First-principles data

Calculations on the band of the Si-H stretch of SiH bonded to three Si (one mode per cell) at the reacting site after the step SiH3Cl(g) → SiH2Cl* + H* (at the two atoms of one dimer (bare Si and bare Si)) on clean 2×1-reconstructed Si(001) surface (2.4 nm² cell) with DFT-PBEsol (remark: the product may have lower forms) yield a harmonic vibrational wavenumber ν̃ of 2092 cm-1.